crystal	system	theory	remark	d<sub>min</sub>(H_molecule–W_surface) [angstrom]	z(Hf, precursor) − z(top heavy atom, undisturbed layer) [angstrom]	net charge of the adsorbed molecule by Bader charge analysis [e]
bare W(110)	tetrakis(dimethylamido)hafnium adsorbed on a full inhibitor layer of phenol (bound by phenol → C6H5O* + ½ H2; 2.7 per nm²), less one molecule per cell,, 1.48 nm² cell	r2SCAN+rVV10	its electronic state is in doubt	2.89	3.3	-0.02